The (110) surface of MnPdAl2 (P4/mmm) (thickness t = 6.0 Å) was studied in PBEsol+DMFT, where its largest lasting moment of a d shell in the paramagnet equals 2.961 μB and its largest instantaneous moment of a d shell equals 3.222 μB. TiSiO4 (titanium orthosilicate) (Pmmm) was studied in r2SCAN, where its volume equals 9.2 Å³/atom. The (110) surface of ScTi4Ir5 (P4/mmm) (thickness t = 8.3 Å) was studied in optPBE-vdW, where its work function equals 4.43 eV. V4Cr3Ir (P4/mmm) was studied in LDA, where its density of states within about 0.4 eV of the Fermi level equals 0.641 states/eV per atom. Within HSE06, a titanium-on-zirconium substitution (TiZr) (next to 5 Rh and 3 Ru) in Zr3RuRh2 (P-3m1) (1 of 18 replaced) (remark: doubtful: this method may have relaxed the cell to another structure than the given one) is found to have a density of states within about 0.4 eV of the Fermi level of 0.667 states/eV per atom. A neutral Ge-on-Sn antisite in Hf2SnGeO8 (Cmm2) (48-atom cell) was studied in HSE06, where its mean outward shift of the defect site's first shell of neighbours equals -0.120 Å and its largest shift of a host atom equals 0.133 Å. An arsenic-on-selenium substitution (AsSe) (site 2 of 4) in Ta3RuSe8 (Cm) (1 of 16 replaced) was studied in r2SCAN+rVV10, where its lattice constant a equals 6.816 Å, its lattice constant b equals 25.27 Å, its lattice constant c equals 3.455 Å, its mean distance from the doped site to its 3 nearest neighbours equals 2.571 Å and its change in volume per atom equals -0.627 %. breyite (monocalcium silicate) (P-1) was studied in HSE06, where its lattice constant a equals 6.683 Å, its lattice constant b equals 6.730 Å and its lattice constant c equals 9.342 Å.